RuRhAl2 (space group #123) / r2SCAN (remark: metallic, and in good metals electrons carry most of the heat) / bulk over shear modulus 1.69 / longitudinal sound speed 6.95 km/s / transverse sound speed 3.99 km/s / mean sound speed 4.43 km/s / Debye temperature 559 K / minimum lattice thermal conductivity 1.5 W/(m K)
Sb4Se3S3 (space group Pmc21) / r2SCAN+rVV10 shifted to the HSE06 gap / refractive index at long wavelengths 3.70 / electronic permittivity 13.7 / refractive index at 589 nm 4.83 / birefringence at long wavelengths 0.640 / birefringence at 589 nm 1.536 / onset of direct absorption at 1 per μm 1.60 eV
Ba2LaCrO6 (space group #12) / HSE06 / calculated band gap 1.77 eV
ScI2Cl (space group #12) / r2SCAN+rVV10 / electron effective mass 3.50 m_e
V4MnRu (space group P4/mmm) / r2SCAN / mean Bader charge (V) 0.49 e / mean Bader charge (Mn) -0.66 e / mean Bader charge (Ru) -1.28 e
ZrIn (space group P4/mmm) / r2SCAN / mean Bader charge (Zr) 0.87 e / mean Bader charge (In) -0.87 e
YAu2Sn2 (space group #11) / r2SCAN / interband ε2 (0.5 eV) 81 / interband ε2 (0.75 eV) 54 / interband ε2 (1 eV) 41 / interband ε2 (1.25 eV) 32 / interband ε2 (1.5 eV) 29 / interband ε2 (2 eV) 23
TlThSe2Cl (space group P21/m) / r2SCAN+rVV10 shifted to the HSE06 gap / refractive index at 589 nm (nearly perpendicular to the ab plane) 2.41 / refractive index at 589 nm (at 3° from a) 2.63 / refractive index at 589 nm (along b) 2.73